Calculated properties

A surface Ti atom (bonded to H and 5 N; 0.1 Å above the adsorbate-free surface's top heavy atom) beside reacted HCl (split into Cl (on Ti) and H (on Ti)) on bare TiN(100) (coverage 0.86 per nm²) was studied in r2SCAN on r2SCAN+rVV10 geometries (remark: other products may be lower), where its initial-state Bader charge of Ti (no core hole) equals 1.89 e and its Bader atomic charge q(Ti) in the core-hole final state, hole charge counted equals 1.50 e.